First-principles data

formula & system & method & F-Si-N bond angle (min.) [deg] & widest F–Si–N angle [deg] & N-Si-N bond angle [deg] \\
\hline
gaseous SiF3(iPr-amd) & name: (N,N'-diisopropylacetamidinato)trifluorosilane & ωB97X-D3(BJ) & 92 & 164 & 68 \\